Crystal & Symmetry & System & Functional & Remark & Result \\
\hline
gaseous WF4Cl⁺ & - & singlet, cation of: chlorotetrafluorotungsten & ωB97X-D3(BJ) & - & q_Hirshfeld(W) 1.12 e; Hirshfeld charge q(F) per atom -0.08 e; q_Hirshfeld(Cl) 0.21 e \\
non-crystalline HfO₂ with 6.7 F atoms per square nanometre & - & reaction Hf(OCH3)2* + 2 F* → Hf vacancy + HfF2(OCH3)2(g) at a top Hf atom (originally bonded to 5 F and 1 O), surface unit cell of 1.19 nm² & ωB97M-V//r²SCAN+rVV10 & not checked against measurements; one patch of a glass that a learned potential made; the surface is metastable, as it has a lower form & desorption energy of the volatile etch product 5.23 eV \\
the gas-phase ligand exchange Zn(CH3)2 + AlCl3 → Zn(CH3)Cl + Al(CH3)Cl2 & - & - & PW6B95-D3(BJ)//ωB97X-D3(BJ) & not checked against measurements & heat of reaction ΔH at 298 K -21.1 kJ/mol \\
Sc:ZrO₂ in the antipolar Pbca phase, 6.25 cation% Sc, with compensating V_O on 1.56% of O sites & - & film constrained in plane to the (001) net of the polar phase, biaxially strained by -3%, own lowest-energy orientation, alloy modeled by one Zr₃₀Sc₂O₆₃ SQS & HSE06 on r²SCAN+rVV10 geometries & not checked against measurements & top of the occupied states relative to that of the polar orthorhombic Pca2_1 film, anion-aligned -0.24 eV; conduction-band-minimum shift from the polar Pca21 film's value, anion-aligned -0.12 eV \\
amorphous-phase Al₂O₃ & - & reaction Al-O + NH3 → Al-NH2 + H-O of one molecule with one Al-O bond, bond selected as typical, Al–O distance 1.82 Å, first shell of 5 O for the attacked Al and 3 Al for the leaving O, Al–O–Al angles involving the bond 118°, 132° & r²SCAN+rVV10 & not checked against measurements; a learned potential made the glass; other bonds change too; the search is unsure in glasses with a metal & ΔE(free molecule + empty glass → pre-reaction complex) 1.73 eV \\
gas-phase reaction InF3(PH3) → InF3 + PH3 & - & - & CCSD(T)//PBE0-D3(BJ) & - & bond strength as the dissociation enthalpy at T = 298 K 82.3 kJ/mol \\
Ta & Im3̄m, no. 229 & La solute atom at an Ta lattice site, coherent TB on (112),, after shear displacement parallel to the boundary plane, starting from the ideal structure & PBEsol on r²SCAN geometries & not checked against measurements & segregation energy at the site closest to the fault plane (negative = bound) -0.100 eV; segregation energy at the lowest-energy site near the fault (negative = bound) -0.101 eV \\
ZrPdSi (zirconium palladium silicide) & Pnma, no. 62 & r2SCAN-relaxed structure, b < a < c & r²SCAN with spin–orbit coupling & its Fermi surface is small, so slight doping could change this greatly & ballistic conductance per unit area across the (001) plane 0.0425 ×10¹⁵ S/m²; ballistic conductance per unit area across the (100) plane 0.0443 ×10¹⁵ S/m²; ballistic conductance per unit area across the (010) plane 0.0573 ×10¹⁵ S/m²; ballistic conductance per unit area across the (110) plane 0.0557 ×10¹⁵ S/m²; ballistic conductance per unit area across the (101) plane 0.0429 ×10¹⁵ S/m²; ballistic conductance per unit area across the (011) plane 0.0546 ×10¹⁵ S/m² \\
Ru(CH3C(CH2)CC(CH2)CH3)(EtCp) adsorbed on Ru(10-11) & - & - & optB88-vdW//rev-vdW-DF2 & the same calculation in rev-vdW-DF2 missed its lab check; some starts fell apart, so it may be short-lived & formation energy with Ru(s), CH₄(g) and H₂(g) as reference states 10.08 eV \\
amorphous Si3N4 with 4.3 NH2 and 4.3 NH per nm² & - & RuO4 adsorbed on a full inhibitor layer of butylamine (bound by BuNH2 → C4H11N*; 1.7 per nm²), less one molecule per cell,, 1.16 nm² cell & r²SCAN+rVV10 & not checked against measurements; a better pose may have been missed; one patch of a glass that a learned potential made; the adsorbed precursor is ionized, so this holds only at about one per cell; the slab has a lower form & adsorption energy of the intact molecule, negative when bound -0.96 eV \\
OH-terminated α-cristobalite SiO₂(101) bearing 4.9 single Si–OH groups per square nanometer & - & surface O atom (bonded to Si, and to Hf of the adsorbate; 0.4 Å below the adsorbate-free surface's top heavy atom) beside the adsorbed product of the step Hf-O-H* + SiMe3(NMe2) → Hf-O-SiMe3* + HNMe2 (earlier: HfCl4 binds at O-H and loses Cl as HCl, then H2O replaces the grafted group's Cl with OH, releasing HCl (three times)), adsorbate coverage of 0.61 per nm² & r²SCAN ΔSCF on r²SCAN+rVV10 geometries & its lab check passed, but had no case like this; the product may have lower forms & oxygen 1s ionisation energy referred to the adsorbate-free surface's vacuum level after calibration against a single measured line 537.11 eV; O 1s relative binding energy (substrate line set to zero) -0.86 eV; initial-state component of the O 1s binding energy shift with respect to the substrate line -0.30 eV; ΔBE_final(O 1s) vs. substrate peak -0.56 eV \\
Cu(111) (clean surface) & - & HfI4 adsorbed on a full inhibitor layer of pyridine (bound by pyridine → C5H4N* + ½ H2; 4.7 per nm²), less one molecule per cell,, 1.48 nm² surface unit cell & transition-state theory on rev-vdW-DF2//r²SCAN+rVV10 & not checked against measurements; the inhibitors move aside, over an unknown barrier; with estimated vibrations & Arrhenius desorption activation energy of the intact molecule at 250 °C 1.07 eV; log10 of the molecular desorption rate constant in s⁻¹ at 150 °C 5.5; log10 of the molecular desorption rate constant in s⁻¹ at 250 °C 7.9; log10 of the molecular desorption rate constant in s⁻¹ at 350 °C 9.5 \\
amorphous In-Ga-Zn oxide (In:Ga:Zn = 4:2:3) & - & In atom (with a share of the trapped electrons; neighbours O at 2.12, 2.16, 2.18 and 2.20 Å; nearest metal In at 3.09 Å; 2.07 Å from the defect) at an O vacancy (charge 0; the missing O was bonded to 3 In and 1 Zn; nearest metals In at 1.7 Å, In at 2.1 Å, Zn at 2.4 Å, In at 2.7 Å and Zn at 3.1 Å) & LAK on r²SCAN geometries & such values missed their lab check, which had only other elements; a learned potential made the glass; it may ionize in a larger cell & ¹¹⁵In quadrupolar coupling constant C_Q 259 MHz; EFG asymmetry parameter η 0.55 \\
SiO2 on Si0.75Ge0.25(001) strained to Si & - & Si dangling bond (backed by three O) (charge 0; spin moment 1 μB; 3.6 Å into the amorphous SiO2 from the interface; nearest its centre are Si at 0.0 Å, O at 1.6 Å and O at 1.6 Å) in a stack & PBEsol on HSE06 geometries & atoms' shifts narrowly missed their lab check; one small model of the interface; the alloy is an ordered stand-in & defect-induced initial-state Si 2p core-level shift for one atom 0.0 Å from the defect center 0.28 eV; defect-induced O 1s XPS binding energy shift in the initial-state approximation, averaged over 2 atoms located 1.6 Å from the center of the defect 0.11 eV; defect-induced initial-state O 1s core-level shift for one atom 1.7 Å from the defect center 0.12 eV; defect-induced initial-state Si 2p core-level shift for one atom 3.0 Å from the defect center 0.02 eV; defect-induced Si 2p XPS binding energy shift in the initial-state approximation, averaged over 2 atoms located 3.2 Å from the center of the defect 0.02 eV; defect-induced initial-state O 1s core-level shift for one atom 3.4 Å from the defect center 0.01 eV \\
gas-phase dissociative ionization e⁻ + GeH3(OiPr) → GeH3⁺ + OiPr + 2 e⁻ & - & - & CCSD(T)//ωB97X-D3(BJ) & not checked against measurements & thermodynamic threshold (T = 0 K) 11.82 eV \\
zinc blende GaN with Mg on 2.08% of the cation sites and O on 2.08% of the anion sites & - & stress-free, one quasi-random Ga47MgN47O cell & r²SCAN+rVV10 & not checked against measurements & energy relative to the wurtzite phase 15.4 meV per formula unit \\
monoclinic ZrO₂ & - & Sb_Zr, in the q = +1 charge state & r²SCAN & - & average partial charge from Bader analysis of 2 zirconium atoms 3.6 Å away from the defect center 2.67 e; average partial charge from Bader analysis of 2 oxygen atoms 3.6 Å away from the defect center -1.30 e; net atomic charge from Bader analysis for one Zr atom 3.9 Å from the center of the defect 2.67 e \\
the reaction CH3N(CH)CH3* → N(CH3)2* + CH* on Al/Ni-terminated NiAl(110) & - & - & r²SCAN+rVV10//rev-vdW-DF2 & the same calculation in rev-vdW-DF2 missed its lab check & activation energy from the adsorbed reactant 0.95 eV \\
amorphous InGaZnO4 & - & O atom (bonded to 1 In, 1 Ga and 2 Zn; 3.97 Å from the defect) at an O vacancy holding one H (charge -1; as H on metal; the missing O was bonded to 2 Ga and 1 Zn; nearest metals Zn at 1.6 Å, Ga at 1.8 Å, Ga at 1.9 Å, Zn at 3.2 Å and In at 3.3 Å) & LAK on r²SCAN geometries & such values missed their lab check; a learned potential made the glass; it may ionize in a larger cell; metals trap two of the electrons, and in HSE06 such forms are almost never as stable as charge +1 & oxygen-17 quadrupolar coupling C_Q 2.67 MHz \\
electron-impact ion-pair formation of Zn⁺ and I⁻ from gas-phase ZnI & - & - & ωB97M-V//ωB97X-D3(BJ) & not checked against measurements & thermodynamic threshold (T = 0 K) 7.49 eV \\
transition state of the gas-phase oxidative addition WCp2 + CH4 → WH(CH3)Cp2 & - & S = 1 pathway & ωB97X-D3(BJ) & - & magnitude of the imaginary wavenumber 858 cm-1; overall charge on the first reactant's atoms by Hirshfeld (stockholder) partitioning 0.01 e; α minus β electron population on the first reactant's atoms 1.87 \\
AlN(0001), with NH2 on three in four of the top Al atoms and NH3 on the rest, carrying the product of N-H* + MoOCl4 → N-MoOCl3* + HCl & - & reaction MoOCl3* + H2 → MoHOCl2* + HCl, 1.00 nm² cell, gas at 10 Pa & transition-state theory on HSE06-D3(BJ)//r²SCAN+rVV10 & not checked against measurements; the polar slab has an unscreened field; the precursor's own reaction is doubtful; the reference surface relaxed to a lower form & log10 of the net rate per site in s⁻¹ at 150 °C, ignoring competing reactions -9.2; log10 of the net rate per site in s⁻¹ at 250 °C, ignoring competing reactions -6.5; log10 of the net rate per site in s⁻¹ at 350 °C, ignoring competing reactions -4.8; log10 of the net rate per site in s⁻¹ at 450 °C, ignoring competing reactions -3.7 \\
gas-phase EI fragmentation IrClBr₂ + e⁻ → [IrClBr]⁺ + Br + 2e⁻ & - & - & B2GP-PLYP-D3(BJ)//ωB97X-D3(BJ) & not checked against measurements; a ground state's spin is unsure & thermodynamic threshold (T = 0 K) 11.82 eV \\
gaseous MoCl3I⁻ & - & quartet, anion of: trichloroiodomolybdenum & r²SCAN-D4//ωB97X-D3(BJ) & the doublet is spin-contaminated, so the true gap may differ much & electronic energy of the doublet relative to the quartet 0.50 eV \\